Simulation summary

Crystal & Symmetry & Method & Total magnetic moment per atom [μB per atom] \\
\hline
AuAgAs$_{2}$Te$_{2}$ & P2$_{1}$, #4 & r2SCAN+rVV10 & 0.0 \\